bare W(110), reaction [C2H3O2]* + HfCp(NMe2)3 → NMe2* + [C2H3O2]Hf(C5H5)(NMe2)2* (HfCp(NMe2)3 = (cyclopentadienyl)tris(dimethylamido)hafnium) at a full inhibitor layer of acetic acid (bound by AcOH → C2H3O2* + ½ H2; 7.4 per nm²), less one molecule per cell,, 1.48 nm² cell, gas at 10 Pa | transition-state theory on rev-vdW-DF2//r2SCAN+rVV10 (remark: not checked against measurements; from a constrained structure, not a true saddle; with estimated vibrations) | log10 of the surface reaction rate constant relative to the adsorbed state, k in s⁻¹, T = 250 °C -54.9
amorphous HfO2 with 6.7 OH per nm², reaction O-H* + HfI4 → O-HfI3* + HI at a full inhibitor layer of aniline (bound by aniline + OH* → C6H6N* + H2O; 4.2 per nm²), less one molecule per cell,, 1.19 nm² cell, gas at 10 Pa | transition-state theory on HSE06-D3(BJ)//r2SCAN+rVV10 (remark: not checked against measurements; one patch of a glass that a learned potential made; with estimated vibrations) | log10 of the surface reaction rate constant relative to the adsorbed state, k in s⁻¹, T = 250 °C 6.2
α-cristobalite SiO2(101) with 4.9 Cl per nm², reaction aniline → NHPh* + H* (by N-H scission, opening one of the surface's Si-O bonds), 1.63 nm² cell, gas at 10 Pa | transition-state theory on rev-vdW-DF2//r2SCAN+rVV10 (remark: this method missed its lab check on sticking probabilities; with estimated vibrations) | log10 of the surface reaction rate constant relative to the adsorbed state, k in s⁻¹, T = 250 °C -5.1
amorphous Si3N4 with 4.3 NH2 and 4.3 NH per nm², reaction Mo(CO)6 → Mo(CO)5* + CO at a full inhibitor layer of 1,2,4-triazole (bound by triazole + NH2* → C2H2N3* + NH3; 3.4 per nm²), less one molecule per cell,, 1.16 nm² cell, gas at 10 Pa | transition-state theory on HSE06-D3(BJ)//r2SCAN+rVV10 (remark: not checked against measurements; its edge-sharing tetrahedra may be unusually reactive; one patch of a glass that a learned potential made; the slab has a lower form; with estimated vibrations) | log10 of the surface reaction rate constant relative to the adsorbed state, k in s⁻¹, T = 250 °C -3.2
clean (0001) facet of Ru, reaction Hf(OtBu)4 → Hf(OtBu)3* + OtBu* (Hf(OtBu)4 = tetrakis(tert-butoxo)hafnium) at a full inhibitor layer of butanal (bound by butanal → C4H7O* + ½ H2; 3.8 per nm²), 10 Pa gas pressure, 1.57 nm² cell | transition-state theory on rev-vdW-DF2//r2SCAN+rVV10 (remark: not checked against measurements; the inhibitors move aside, over an unknown barrier; with estimated vibrations) | log10 of the surface reaction rate constant relative to the adsorbed state, k in s⁻¹, T = 250 °C -20.4
clean (111) facet of Cu, reaction HfCp(NMe2)3 → Hf(C5H5)(NMe2)2* + NMe2* (HfCp(NMe2)3 = (cyclopentadienyl)tris(dimethylamido)hafnium) at a full inhibitor layer of CF3COOH (bound by CF3COOH → C2O2F3* + ½ H2; 6.1 per nm²), 10 Pa gas pressure, 1.48 nm² cell | transition-state theory on rev-vdW-DF2//r2SCAN+rVV10 (remark: not checked against measurements; a lower path may exist; from a constrained structure, not a true saddle; the adsorbed precursor is ionized, so this holds only at about one per cell; the inhibitors move aside, over an unknown barrier; with estimated vibrations) | log10 of the surface reaction rate constant relative to the adsorbed state, k in s⁻¹, T = 250 °C -51.4
(3 NH2 + 1 NH3) per 4 top Al atoms on AlN(0001), reaction N-H* + MoOCl4 → N-MoCl4(OH)*, 10 Pa gas pressure, 1.00 nm² cell | transition-state theory on optB88-vdW//r2SCAN+rVV10 (remark: r2SCAN+rVV10 missed its lab check on sticking probabilities; an electron probably moves on adsorption; other bonds change too; the adsorbed molecule is an ion; the polar slab has an unscreened field; with estimated vibrations) | log10 of the surface reaction rate constant relative to the adsorbed state, k in s⁻¹, T = 250 °C 0.0
amorphous Al2O3 surface bearing 7.2 OH groups per nm², reaction Mo(C6H6)2 → Mo(C6H6)* + C6H6 at a full inhibitor layer of bis(dimethylamino)dimethylsilane (bound by SiMe2(NMe2)2 + H* → SiC4H12N* + C2H7N; 1.8 per nm²), 10 Pa gas pressure, 1.11 nm² cell | transition-state theory on optB88-vdW//r2SCAN+rVV10 (remark: not checked against measurements; from a constrained structure, not a true saddle; one patch of a glass that a learned potential made; the slab has a lower form; with estimated vibrations) | log10 of the surface reaction rate constant relative to the adsorbed state, k in s⁻¹, T = 250 °C -1.5
(110) face of molybdenum with a half monolayer of atomic oxygen adsorbed in threefold hollow positions (2×1 periodicity), reaction aniline → NHPh* + H* (by N-H scission, with the H going to the surface's O), 10 Pa gas pressure, 1.12 nm² cell | transition-state theory on optB88-vdW//r2SCAN+rVV10 (remark: r2SCAN+rVV10 missed its lab check on sticking probabilities; with estimated vibrations) | log10 of the surface reaction rate constant relative to the adsorbed state, k in s⁻¹, T = 250 °C 5.9